Q: What does PET-MAD-S 1.6 (machine-learned potential) give for Cu₂GaBTe₃Se (P1, No. 1)?
A: The bulk modulus B is 62 GPa.

Task: estimate the r2SCAN result for ZnPbP2 (I-42d) (+1% biaxial strain in the (001) plane).
Answer: min. optical phonon freq. at Γ (imag. as negative) 63.80 cm^-1

Q: What does r2SCAN give for CuAg (P6/mmm, No. 191)?
A: The volume per atom is 16.5 Å^3/atom.

Q: What does HSE06 give for half-Heusler TaRhSn?
A: The volume per atom is 19.2 Å^3/atom.